Computed values

HSE06 on r2SCAN+rVV10 geometries gives an unsupported 2-cation-layer (001) slab cleaved from ferroelectric o-ZrO₂ (Pca21) (polar axis c, with 2 H2O taken up on each face per 27 Å² cell) (remark: not checked against measurements; it may have no barrier to the lower form; sensitive to the arrangement of H; only metastable) a ΔE_vac (P+ surface minus P− surface) of -0.32 eV.
PBEsol on r2SCAN+rVV10 geometries predicts that an unsupported 6-cation-layer (001) slab cleaved from ferroelectric o-Hf₀.₅Zr₀.₅O₂ (Pca21) (polar axis c, Hf and Zr in alternate planes, with 1 H2O taken up on each face per 26 Å² cell, faces named by its polarization as cut) (remark: not checked against measurements; the film left that phase as it relaxed, and what it became depends on the search; sensitive to the arrangement of H) has a ΔE_vac (P+ surface minus P− surface) of -0.40 eV.